Simulation summary

- InGaZnO4 in the amorphous phase, O atom (bonded to 1 In, 1 Ga and 1 Zn; 3.60 Å from the defect) at an O vacancy holding one H (charge -1; as H on metal; the missing O was bonded to 1 In, 2 Ga and 1 Zn; nearest metals Zn at 1.8 Å, Ga at 2.2 Å, Ga at 2.4 Å, In at 2.5 Å and Ga at 2.9 Å): HSE06 on r2SCAN geometries (remark: such values missed their lab check; a learned potential made the glass; it may ionize in a larger cell; metals trap two of the electrons, and in HSE06 such forms are almost never as stable as charge +1; includes a lasting rearrangement of the glass) C_Q(¹⁷O) 6.02 MHz
- bare buckled-dimer Si(100), p(2×2) cell, following HCl adsorption to 3.4 × 10¹⁴ molecules cm⁻², 1.18 nm² cell: r2SCAN+rVV10 (remark: from a provisional projection) ICOHP(Cl-Si), mean for added Cl bonded to 1 Si -7.06 eV, average Cl–Si ICOBI of added Cl atoms coordinated to 1 Si 0.89
- cyclo[CH(O)CH2CHCHCHCH](ads) + O(ads) → cyclo[CCH2CH(O)CHCHCH](ads) + OH(ads) on Mo(110): harmonic transition-state theory on RPBE//rev-vdW-DF2 log10 of the forward rate constant in s⁻¹ at 200 °C, per site at unit coverages -2.2, log10 of the forward rate constant in s⁻¹ at 300 °C, per site at unit coverages 0.5, log10 of the forward rate constant in s⁻¹ at 400 °C, per site at unit coverages 2.4, log10 k_b (s⁻¹ per site, unit coverages) at 300 °C 7.0
- amorphous GeS2, one He atom, at one cell's bottleneck, centred 2.71 Å from the nearest atom of the undisturbed glass, closest contact He to S 2.75 Å: r2SCAN on r2SCAN+rVV10 geometries (remark: not checked against measurements; a learned potential made the glass) overall permeation barrier along the optimal minimum-energy path (MEP) through the glass, referenced to the isolated gas species 0.19 eV, migration energy E_m (deepest site to the peak of the lowest-barrier path across the glass) 0.19 eV
- the reaction Ru(PhEt)(chd)* → Ru(cyclo[C(CHCH3)CHCHCHCHCH])(chd)* + H* on Ru(0001) precovered with 10.1 H per nm², 1.59 nm² cell, PhEt: ethylbenzene, chd: 1,3-cyclohexadiene: r2SCAN+rVV10//rev-vdW-DF2 (remark: the same calculation in rev-vdW-DF2 missed its lab check on clean surfaces' barriers; the search may have missed a lower arrangement of the layer; any barrier to entering the layer is left out) transition-state energy referenced to the vapour-phase reactant -1.69 eV
- HBr-adsorbed α-quartz SiO2(0001) (7.0 molecules/nm², initially bare with Si–O–Si termination), 1.44 nm² cell: r2SCAN+rVV10 (remark: a rebuilt layer, which a real surface needn't reach) q_O from Bader analysis before modification, averaged over surface O that will bond to 1 added H -1.67 e, Q_Bader (mean, after modification) of surface O bonded to 1 added H -1.47 e, mean O–Si back-bond length before modification, for back bonds that stay intact, surface O bonded to 1 of the added H 1.610 Å, d_bb(O–Si), mean over intact back bonds, after modification, surface O bonded to 1 added H 1.606 Å
- polar orthorhombic (Pca21) HfO2, (101) film at -1% biaxial strain, uniform polarization reversal with oxygen crossing the cation planes, through Pbcm: r2SCAN+rVV10 mean anion travel with respect to the cation sublattice 0.674 Å, path-averaged Z* per anion -2.04 e
- bare AlN(11-20) surface, reaction Al(CH3)3(g) → Al(CH3)2* + CH3* (dissociative adsorption; Al(CH3)2 goes to the N atom and CH3 to the Al atom) at two bonded surface atoms (bare Al and bare N), 1.07 nm² cell: HSE06-D3(BJ)//r2SCAN+rVV10 (remark: not checked against measurements) adsorption energy prior to reaction, negative for binding -3.25 eV
- sp²-bonded a-BN, reaction B-N + H2 → B-H + H-N of one molecule with one B-N bond, at one 1.44 Å bond picked as typical, with the attacked B bonded to 3 N, and the leaving N to 3 B at angles of 110° and 119° to the bond: r2SCAN+rVV10 (remark: the glass is a bond-switching model) zero-point contribution to the precursor-state energy (referenced to the gas-phase molecule and pristine glass) 0.08 eV, ΔE_ZPE for the reaction (starting from the free gas and the empty glass) 0.31 eV
- gaseous SnF4(NMe3), name: tetrafluoro(trimethylamine)tin: ωB97X-D3(BJ) distance from the Sn centre to the nearest ligand F atom 1.901 Å, center-to-ligand d_max(Sn–F) 1.917 Å, Sn–N distance 2.243 Å, smallest F–Sn–F bond angle 96 degrees, maximum bond angle θ(F-Sn-F) 119 degrees, smallest F–Sn–N bond angle 84 degrees
- Mo self-diffusion along the coincidence interface of Mo(110) with bcc Ta(110), matched at 9:8 surface cells, rotated by 19.5°, Ta strained by 1.1% and 1.1%: DFT (PBEsol) (remark: the same calculation in r2SCAN missed its lab check; an idealized interface; metastable, as the host can rebuild around the defect; the defect probably lies lower away from the interface; an atom of the conductor has entered the other material) Mo self-interstitial formation energy 7.98 eV
- GaN (P6_3mc, hexagonal), ordered substitutional alloy with Sc occupying 1/4 of the Ga sites, wurtzite structure, neutral Ga3ScN4 cell of symmetry P3m1, Sc fills whole (0001) planes: DFT (r2SCAN) average lattice parameter a referred to the host unit cell 3.261 Å, mean c lattice constant per host cell 5.282 Å, volume change per Sc atom relative to the pure host 5.9 Å3